According to r2SCAN+rVV10, ordered Mg0.25Hg0.25Cd0.5Se [I-42m] has an electron effective mass mn* (density of states) of 0.12 m0, a conduction band effective density of states Nc at room temperature of 1e+18 per cm³, an energy separation to the next conduction band of 2.31 eV, a mh of 0.86 m0, a valence-band density-of-states effective mass of 1.9 m0 and a valence band effective density of states Nv at room temperature of 6.5e+19 per cm³.
According to r2SCAN, Er2Co7B3 [P6/mmm] has an E_form of -0.4 eV per atom.
According to r2SCAN+rVV10, KRh2Se4 [P2/m] has a real part of the dielectric function at 633 nm of 9.6 and an imaginary part of the dielectric function at 633 nm of 9.9.
According to r2SCAN+rVV10, C28H28Cl6Fe2N4O2S2 [P-1] has an average Bader volume per N atom of 13.3 Å3, an average Bader volume per H atom of 5.8 Å3, an average Bader volume per Fe atom of 10.2 Å3, an average Bader volume per C atom of 9.4 Å3, an average Bader volume per O atom of 16.5 Å3 and an average Bader volume per S atom of 32.1 Å3.